Calculated properties

r²SCAN run on ThTaC2 (thorium tantalum carbide) (R-3m), spin polarization neglected finished: theoretical density = 12.60 g/cm3, cohesive energy (E_coh) = 7.76 eV per atom, D(EF) = 0.332 per eV per atom